We ran PBEsol ΔSCF on r2SCAN+rVV10 geometries on an S atom (bonded to 4 Mo of the surface) of adsorbed atomic S on adsorbate-free Mo (110) facet (0.89 nm⁻² coverage) (remark: not checked against measurements) and found that its work-function-corrected S 2p3/2 binding energy shift vs. S with 2 bonded H neighbours in H<sub>2</sub>S vapour (Φ of the adsorbate-free surface added) is -3.66 eV. When an S atom (in C2H5S; bonded to C, and to 2 Y of the surface) of reacted EtSH (split into C2H5S (on Y) and H (on O)) on hydroxylated cubic bixbyite Y<sub>2</sub>O<sub>3</sub>(111) (3.1 bridging OH/nm²) (0.52 nm⁻² coverage) is calculated with PBEsol ΔSCF on r2SCAN+rVV10 geometries (remark: not checked against measurements; other products may be lower), the ΔBE(S 2p3/2) vs. S bonded to H and C in EtSH(g) is -3.78 eV. We ran PBEsol ΔSCF on r2SCAN+rVV10 geometries on an S atom (in Cl2S, which has no bond to the surface; bonded to 2 Cl) of reacted SOCl2 (split into Cl2S (with no bond to the surface) and O (on Si)) on Si(100)-(2×1), with one OH and one H on each dimer, and every OH on the same side of the row (coverage 0.85 per nm²) (remark: not checked against measurements; the surface is metastable, as it has a lower form; other products may be lower; less sure, as electrons probably drifted into a level that the hole pulls down; a charge-transfer final state, so the main line may lie higher) and found that its S 2p3/2 BE relative to that of S coordinated to O and 2 Cl in SOCl<sub>2</sub> vapor is -5.45 eV. We ran PBEsol ΔSCF on r2SCAN+rVV10 geometries on an S atom (bonded to C, and to Hf of the surface) of intact adsorbed COS on hydroxylated monoclinic HfO<sub>2</sub> (-111) facet with 2.3 terminal OH and 2.3 μ-OH groups per nm² (0.76 nm⁻² coverage) (remark: not checked against measurements; at best metastable, as a reacted form is lower) and found that its E<sub>B</sub>(S 2p3/2) − E<sub>B</sub>(S 2p3/2, S bonded to C in COS gas) is -3.43 eV.